{"compound": "Si(111) with one Cl bonded to every outermost Si atom", "system": "etch step (*Si)2SiCl2 + HCl(g) → (*Si)SiCl3 + *SiH (HCl breaking the Si-Si back bond; once the site has reacted with 1 HCl), lateral cell area of 1.15 nm²", "method": "transition-state theory on HSE06-D3(BJ)//r²SCAN+rVV10", "remark": "r2SCAN+rVV10 missed its lab check on barriers; includes the strain of a crowded layer", "log10 of the reaction rate per free site (s⁻¹) from the gas at 1 Torr and 25 °C": -41.9, "log10 of the reaction rate per free site (s⁻¹) from the gas at 1 Torr and 250 °C": -22.6, "log10 of the reaction rate per free site (s⁻¹) from the gas at 1 Torr and 600 °C": -12.2, "lg(k/s⁻¹) at 25 °C, reactant already adsorbed": -35.8, "lg(k/s⁻¹) at 250 °C, reactant already adsorbed": -15.6}
{"compound": "Ta", "space_group": "Im-3m", "system": "Oᵢ diffusion", "method": "PBEsol on rescaled r²SCAN geometries", "remark": "the same calculation in r2SCAN missed its lab check on diffusivities", "migration energy for three-dimensional diffusion excluding zero-point energy [eV]": 1.00, "activation energy for three-dimensional migration including r2SCAN zero-point energy [eV]": 0.98}
{"compound": "sinoite (Si₂ON₂)", "system": "Ni substitutional on Si, μi = μi(pure element) for every species", "method": "rev-vdW-DF2 with HSE06 band edges", "remark": "not checked against measurements", "defect formation energy with EF halfway between the VBM and CBM [eV]": 5.68, "q minimizing the formation energy E_f(q) at EF = Eg/2 above the VBM [e]": -1}
{"compound": "an O vacancy with added 2 H near the interface of amorphous HfO2 on amorphous InGaZn4O7", "system": "0.9 Å into the amorphous InGaZn4O7 from interface 2", "method": "r2SCAN meta-GGA", "remark": "one site in one model; a nearby site is lower; a lower state of another sort isn't counted; not checked against measurements", "binding energy against dissociation into 2 free H atoms (positive = bound), with charge +1 conserved [eV]": 4.20}
{"compound": "gas-phase reaction Co(dmap)2 + H2O → Co(OH)(dmap) + Hdmap", "system": "dmap: 1-dimethylamino-2-propoxo", "method": "ωB97M(2)//PBE0-D3(BJ)", "remark": "not checked against measurements; the saddle lies below the separated products; the products need a change of spin; the barrier from the reactants' complex may be much higher", "enthalpy of activation at 298 K (one step, relative to separated reactants) [kJ mol⁻¹]": 32.5}
{"compound": "wet-etch step in which aqueous OH⁻ breaks the Ga-As bond of the GaAs cluster model Ga(OH)₂(H₂O)-AsH₂", "system": "1 further explicit water, etchant at 1 mol/L, hydrolysis", "method": "r²SCAN-D4/SMD//B3LYP-D4", "remark": "this method missed its lab check; the metal has fewer neighbors than in many solids, so may react far more easily than its film; the metal may hold too few waters; with so few waters the separated reactants lie too high, so the etchant seems too reactive; ωB97M-V's barriers on metals are below measured ones", "Gibbs free energy barrier at 25 °C (largest rise from the reactants or any preceding minimum) [kJ mol⁻¹]": 90.6, "log10 k (Eyring, per bond, k in s⁻¹, 25 °C, 1 M etchant)": -3.1}
{"compound": "OH-terminated α-cristobalite SiO₂(101), 4.9 single SiOH/nm²", "system": "reaction Ta-O-H* + HfCl4 → Ta-O-HfCl3* + HCl (next cycle's ligand exchange; following O-H* + TaCl5 → O-TaCl4* + HCl and then O-TaCl4* + H2O → O-TaCl3(OH)* + HCl and then O-TaCl3(OH)* + H2O → O-TaCl2(OH)2* + HCl and then O-TaCl2(OH)2* + H2O → O-TaCl(OH)3* + HCl and then O-TaCl(OH)3* + H2O → O-Ta(OH)4* + HCl; the grafted Ta is bonded to one O and one OH of the surface), 1.63 nm² slab cell", "method": "transition-state theory on r²SCAN+rVV10", "remark": "this method missed its lab check on barriers; a higher saddle may lie on the way; the products lie above the transition state", "common logarithm of the rate constant in s⁻¹ for the adsorbed reactant to cross the barrier at 100 °C": -0.3, "common logarithm of the rate constant in s⁻¹ for the adsorbed reactant to cross the barrier at 200 °C": 2.5, "common logarithm of the rate constant in s⁻¹ for the adsorbed reactant to cross the barrier at 300 °C": 4.3, "common logarithm of the rate constant in s⁻¹ for the adsorbed reactant to cross the barrier at 400 °C": 5.5}
{"compound": "polar orthorhombic (space group No. 29, Pca2_1) ZrO₂ containing Mo on 12.5% of cation sites and compensating cation-site vacancies on 6.25% of cation sites", "system": "stress-free, one SQS (Zr₂₆Mo₄O₆₄), homogeneous switching, polar layers become spacers and spacers become polar", "method": "r²SCAN+rVV10", "remark": "the band's highest image may be no saddle", "transition-state volume per cation [Å³]": 35.36, "theoretical bandgap energy (at the transition state) [eV]": 2.73}
{"compound": "amorphous TiO₂ with 4.1 OH per 100 Å² of surface", "system": "MoO2Cl2 adsorbed on a full inhibitor layer of 3-hexyne (bound by hexyne + H* → C6H11*; 2.7 per nm²), less one molecule per cell,, 1.46 nm² periodic slab, gas held at 10 Pa", "method": "transition-state theory on r²SCAN+rVV10", "remark": "not checked against measurements; one patch of a glass that a learned potential made; with estimated vibrations", "log10 of the equilibrium fractional coverage by the intact molecule at 400 °C, ignoring reactions": -5.7}
{"compound": "gas-phase reaction Sb(SiMe3)3 + HF → Sb(SiMe3)2F + SiHMe3", "method": "ωB97M(2)//PBE0-D3(BJ)", "remark": "not checked against measurements", "ΔH_rxn at 298 K [kJ mol⁻¹]": 27.3}
{"compound": "two-atom system of uncharged Pd and Ta in free space", "system": "lowest state found, referenced to the free atoms", "method": "scalar-relativistic LDA", "remark": "not checked against measurements; lacks spin-orbit coupling, which matters here", "potential energy of interaction with the atoms 1.1 Å apart [eV]": 137.5, "potential energy of interaction with the atoms 1.2 Å apart [eV]": 83.15, "potential energy of interaction with the atoms 1.3 Å apart [eV]": 49.33, "potential energy of interaction with the atoms 1.4 Å apart [eV]": 28.24, "potential energy of interaction with the atoms 1.5 Å apart [eV]": 15.12, "potential energy of interaction with the atoms 1.6 Å apart [eV]": 7.008}
{"compound": "interstitial O in amorphous InGaZnO4 (cooled at 270 K/ps)", "system": "at a site where it rests at charge 0 as a peroxide ion, with O bonded to In at 2.18 Å, In at 2.21 Å, and O bonded to In at 2.11 Å, Fermi level at the conduction band minimum, against ½O2", "method": "DD-PBE0", "remark": "a learned potential made the glass; not checked against measurements, and a related check on crystals missed; one site in one model", "E_form, charge state 0 [eV]": 0.90, "E_form, charge state -2 [eV]": -1.65}
{"compound": "Ru", "space_group": "P63/mmc", "system": "free-standing 0.21 nm thick (0001) film, 1 atomic layer, 300 K, current along [11-20]", "method": "r2SCAN meta-GGA", "remark": "not checked against measurements; magnetic here, unlike the bulk, perhaps spuriously", "ballistic conductance per unit width [G₀/nm]": 8.18, "ballistic conductance per unit cross-sectional area [×10¹⁵ S/m²]": 2.97, "conductance per unit cross section relative to bulk in the ballistic limit": 2.04, "relative conductivity σ/σ_bulk (constant-τ approximation, same τ for both)": 2.66, "majority-spin ballistic conductance fraction G_maj/(G_maj + G_min) [%]": 36}
{"compound": "atomic H on the Al-terminated γ-TiAl(110) surface", "system": "indices of the four-atom cell, 1.5 H atoms/nm², most stable site", "method": "rev-vdW-DF2", "remark": "this method missed its lab check on pure metals", "dissociative adsorption energy of gaseous H₂ per H atom (negative for exothermic adsorption) [eV]": -0.54}
{"compound": "adsorbate-free monoclinic HfO₂(001) surface", "system": "ordered monolayer of the alcohol C4H10O (R-OH → RO* + H*, R = butyl, H* on a surface anion), Γ = 2.53 molecules nm⁻², 2/cell", "method": "optB88-vdW on rev-vdW-DF2 geometries", "remark": "this kind of calculation missed its lab check; such changes were mostly too negative", "vacuum level shift ΔE_vac on coating, excluding band bending [eV]": -1.16}
{"compound": "wurtzite AlN with Be on 16.7% of the cation sites and Hf on 16.7% of the cation sites", "system": "stress-free, one quasi-random Al32Be8Hf8N48 cell", "method": "HSE06 hybrid DFT", "κ⊥ (static, perpendicular to c, fixed strain)": 10.18, "static dielectric constant along c at fixed strain": 14.44}